Computed values

Ta2SiC in P63/mmc, dilute Ca solute; r2SCAN; dilute heat of solution of Ca: 1.03 eV; heat of solution of calcium at its solubility limit: 2.03 eV; lattice volume change per dissolved calcium atom: 7.5 Å^3
Nb5B6 in Cmmm, dilute Ca impurity; r2SCAN; dilute heat of solution of Ca: 1.15 eV; heat of solution of calcium at its solubility limit: 1.15 eV; lattice volume change per dissolved calcium atom: 5.0 Å^3
TaNb2W2 in Cmcm, dilute Ca solute; r2SCAN; dilute heat of solution of Ca: 3.22 eV; heat of solution of calcium at its solubility limit: 3.22 eV; lattice volume change per dissolved calcium atom: 7.8 Å^3
tetragonal Ta5Si3, dilute Ca impurity; r2SCAN; dilute heat of solution of Ca: 1.64 eV; heat of solution of calcium at its solubility limit: 2.35 eV; lattice volume change per dissolved calcium atom: 8.2 Å^3
VHfB4 in P6/mmm, dilute Ca impurity; r2SCAN; dilute heat of solution of Ca: -0.91 eV; heat of solution of calcium at its solubility limit: 0.80 eV; lattice volume change per dissolved calcium atom: 2.7 Å^3